Task: estimate the PET-MAD-S 1.6 (machine-learned potential) result for a (110) slab of tetragonal Hf₄VC₅ (I4/mmm) (9.1 Å slab).
Answer: surface energy 1.63 J/m2

Q: What does DFT-PBEsol give for a (001) slab of orthorhombic Hf₂CrN₃ (Immm) (18.4 Å slab)?
A: The surface energy is 2.93 J/m2.

Q: What does hybrid DFT (HSE06) give for a (001) slab of LiGaSi₂O₆ clinopyroxene (C2/c) (5.0 Å slab)?
A: The surface energy is 1.34 J/m2.

Q: What does PET-OMAD-S (machine-learned potential) give for a (001) slab of tetragonal Hf₂Pt₃ (I4/mmm) (21.8 Å slab)?
A: The surface energy is 1.95 J/m2.

Task: estimate the DFT-PBEsol result for a (111) slab of cubic Ti₆Ga₂C (Fm-3m) (4.7 Å slab).
Answer: surface energy 2.05 J/m2

Task: estimate the DFT-PBEsol result for a (11-20) slab of trigonal ZrTa₃Al₂C₂ (P3m1) (7.8 Å slab).
Answer: surface energy 2.84 J/m2

Task: estimate the hybrid DFT (HSE06) result for a (001) slab of rock-salt thorium(IV) carbide (Fm-3m) (10.6 Å slab) (remark: doubtful: it includes the strain energy of another functional's geometry).
Answer: surface energy 0.87 J/m2

Q: What does DFT (r2SCAN) give for the (010) surface of MgLa2PtO6 (P21/c) (11.3 Å film)?
A: The surface energy is 1.60 J/m2.

Q: What does DFT (r2SCAN) give for a (100) slab of tetragonal Ag₄Zn₃ (I4/mmm) (7.6 Å slab)?
A: The surface energy is 1.10 J/m2.

Task: estimate the PET-OMat-S (machine-learned potential) result for the (10-11) surface of IrPt (R-3m) (7.1 Å film).
Answer: surface energy 2.07 J/m2

Q: What does hybrid DFT (HSE06) give for a (010) slab of orthorhombic Y₂PdGe (Amm2) (11.6 Å slab) (remark: doubtful: it includes the strain energy of another functional's geometry)?
A: The surface energy is 1.41 J/m2.

Q: What does PET-OMAD-S (machine-learned potential) give for the (001) surface of YWN3 (Cmcm) (9.0 Å film)?
A: The surface energy is 1.21 J/m2.

Task: estimate the SevenNet-l3i5 (machine-learned potential) result for a (001) slab of PbFCl-type NdSF (13.6 Å slab).
Answer: surface energy 0.50 J/m2

Q: What does DFT-PBEsol give for the (11-20) surface of SnGe3 (R-3) (10.3 Å film)?
A: The surface energy is 0.63 J/m2.

Q: What does SevenNet-l3i5 (machine-learned potential) give for a (100) slab of gadolinium orthoaluminate perovskite (Pnma) (5.3 Å slab)?
A: The surface energy is 1.23 J/m2.

Task: estimate the hybrid DFT (HSE06) result for a (100) slab of tetragonal SrMg₂Ag₄ (I4/mmm) (7.2 Å slab) (remark: doubtful: it includes the strain energy of another functional's geometry).
Answer: surface energy 0.85 J/m2